RPBE//rev-vdW-DF2 run on atomic carbon adsorbed on rhodium (100) (remark: the same calculation in rev-vdW-DF2 missed its lab check) finished: formation energy w.r.t. CH4(g) + H2(g) = 1.02 eV
r2SCAN on RPBE geometries run on Co (space group P63/mmc), Nb on Co's site at the prismatic ⟨a⟩ edge dislocation, Burgers vector 1/3⟨11-20⟩, line along [0001], glide plane (1-100), one defect per 8.2 Å of line (remark: this method missed its lab check in other metals; this method wrongly puts fcc cobalt below hcp) finished: binding energy to the dislocation (positive = attractive) = 1.39 eV
RPBE on rescaled PBEsol geometries run on cubic Ni (space group Fm-3m, cubic), open [11-2] step on the (111) surface, no reconstruction, monolayer-high, from the (243) vicinal surface with 7.3 Å wide terraces (remark: such dipoles came out smaller than the few measured ones) finished: electric dipole moment of one repeat length of step (positive for work function change ΔΦ < 0) = 0.287 D
PBEsol on HSE06 geometries run on monoclinic ZrO2, O-site C paired with O-site C (C_O–C_O), charge +1, spin 1/2, on the O site with 3 Zr at a mean 2.09 Å and the O site with 3 Zr at a mean 2.09 Å, about C1 symmetry, nucleus: O with 4 Zr at 2.13 to 2.34 Å, 2.74 Å from the atom with the most spin finished: ¹⁷O isotropic hyperfine coupling constant = -4.15 MHz, axial component of the ¹⁷O hyperfine tensor, (A∥ − A_iso)/2 = -2.00 MHz, C_Q(¹⁷O) = -0.80 MHz, net unpaired spin inside the atomic Voronoi polyhedron = 0.016 electrons
harmonic transition-state theory on r2SCAN+rVV10//rev-vdW-DF2 run on I-transfer step from adsorbed BH2I to the Mo(111) surface, BH2I* → BH2* + I* (remark: the same calculation in rev-vdW-DF2 missed its lab check on barriers; no saddle was found on the path) finished: log10(k_1/s⁻¹), forward step, T = 200 °C = 12.8, log10(k_1/s⁻¹), forward step, T = 300 °C = 13.0, log10(k_1/s⁻¹), forward step, T = 400 °C = 13.1, log10 of the reactive sticking probability at 300 °C = 0.0
r2SCAN+rVV10 run on initially unpassivated iridium (100) surface with nitrogen adsorbed to an areal density of 6.8 atoms/nm², 1.18 nm² surface cell finished: pre-modification mean Bader charge of surface Ir that becomes bonded to 1 added N = -0.06 e, average Bader charge on surface Ir atoms with 1 added N, after surface modification = 0.25 e, d_bb(Ir–Ir), mean over intact back bonds, before modification, surface Ir bonded to 1 added N = 2.673 Å, final mean length of surviving Ir–Ir back bonds at surface Ir coordinated by 1 added N = 2.734 Å
r²SCAN run on Mn on the Ni sublattice at the Σ9 (221)[1-10] symmetric tilt GB of CsCl-ordered NiAl, area per solute atom of 0.74 nm² (remark: not checked against measurements; the cut leaves faces that lie above the crystal's plain ones) finished: Rice-Wang embrittlement energy per solute atom, signed negative for embrittlers and positive for cohesion enhancers, solute at its lowest-energy site on either fracture surface = -0.59 eV, ΔW_sep (solute at its lowest-energy fracture-surface site) = -0.13 J/m², free surface segregation energy E_seg (bulk NiAl substitutional reference, solute in its lowest-energy site on either fracture surface, exothermic negative) = -1.16 eV
harmonic transition-state theory on rev-vdW-DF2 run on the reaction Si3H8* → SiH3SiH2* + SiH3* on Si-terminated CoSi2(111) precovered with 3.4 acac per nm², 1.49 nm² cell, acac: acetylacetonate (remark: this method missed its lab check on clean surfaces' barriers; the layer has a lower arrangement that the search missed; the barrier may be too low, as DFT didn't follow the whole path) finished: log10(k_1/s⁻¹), forward step, T = 200 °C = -0.3, log10(k_1/s⁻¹), forward step, T = 300 °C = 1.7, log10(k_1/s⁻¹), forward step, T = 400 °C = 3.1, common logarithm of the reaction probability per surface collision from the gas phase at 300 °C, layer blocking not included = -12.0
r²SCAN run on V at the Rh/α-Al2O3 coincidence phase boundary, (111) plane of Rh against the Al-terminated (0001) plane of α-Al2O3, one solute per 0.75 nm² of interface, lattice-matched at 3:1 surface cells with a 30° twist, mismatch strain of -2.2% and -2.2% taken up by Al2O3 (remark: not checked against measurements; an idealized interface, with no sites tried inside the Al2O3; the cell's two interfaces act on each other across the thin layer; the host has moments that may be an artifact) finished: E_seg at the most favorable segregation site, relative to a substitutional site in bulk Rh (negative if bound) = -0.36 eV
r2SCAN+rVV10//rev-vdW-DF2 run on reaction Ni(acac)2* → Ni(acac)* + acac* on Ni/Si-terminated NiSi(111) precovered with 3.9 CH3 per nm², 1.54 nm² cell, acac: acetylacetonate (remark: the same calculation in rev-vdW-DF2 missed its lab check on clean surfaces' barriers; the path may rise further; a lower path may have been missed; any barrier to entering the layer is left out; only an estimate, as no saddle converged; DFT didn't follow the whole path) finished: energy of the activated complex relative to the reactant in the gas phase = -1.62 eV
PBEsol on HSE06 geometries run on β-Ga2O3, Ga-site Re (Re_Ga), charge +1, spin 3/2, on the Ga site with 6 O at a mean 2.00 Å, about Cs symmetry, nucleus: Ga with 4 O at 1.82 to 1.89 Å, 3.37 Å from the atom with the most spin finished: e²qQ/h for ⁶⁹Ga = 19.5 MHz, net unpaired spin inside the atomic Voronoi polyhedron = 0.007 electrons
DD-PBE0 on r2SCAN+rVV10 geometries run on (001) superlattice composed of the perovskites BaTiO3 and BaSnO3, 1/1 SL, fully relaxed, orthorhombic Amm2 (remark: not checked against measurements) finished: theoretical band gap E_g = 4.1 eV
ωB97M-V/SMD//B3LYP-D4 run on the aqueous cleavage of the Si-O bond of SiF3-OSO2OH (a cluster model of SiO2 in sulfuric acid) by water (helped by H3PO4), 3 further explicit waters, etchant at 1 mol/L, associative path (remark: this method missed its lab check; a lower path may exist) finished: largest free energy barrier at 25 °C measured from the reactants or any preceding minimum = 28.1 kJ/mol
HSE06 run on hexagonal GaN, N on the Ga site (N_Ga), charge -2, spin 1, about C1 symmetry, nucleus: Ga with 4 N at 1.93 to 1.96 Å, 5.55 Å from the atom with the most spin (remark: the state is in doubt; the ground state is unsure) finished: e²qQ/h for ⁶⁹Ga = -4.78 MHz, quadrupolar asymmetry parameter η_Q = 0.72, net unpaired spin inside the atomic Voronoi polyhedron = 0.003 electrons, integrated s spin density inside the atomic PAW sphere = 0.001 electrons, PAW-sphere p spin population of the atom = 0.001 electrons
HISS run on bixbyite In2O3 (space group Ia-3), Zn on In's site next to a vacancy of In, on the In site with 6 O neighbours at a mean 2.18 Å and the In site with 6 O neighbours at a mean 2.19 Å, net spin 0 μB at charge -2 and 1 μB at charge -3, in a metastable form at charge -2 (remark: one charge is never the lowest (negative U); a lower electronic state was found; the pair isn't bound at some charges; one vibration describes it poorly; such barriers missed their lab check, and real ones can be far lower) finished: classical activation energy for electron capture at charge -2, from the CC diagram = 1.25 eV
r2SCAN on HSE06 geometries run on alpha-Al2O3, Al-site Co (Co_Al), charge -2, spin 1, about C3 symmetry, nucleus: O with 3 Al at 1.77 to 1.87 Å and 1 Co at 2.04 Å, 2.04 Å from the atom with the most spin, mean of 3 alike finished: C_Q(¹⁷O) = 2.14 MHz, net unpaired spin inside the atomic Voronoi polyhedron = 0.018 electrons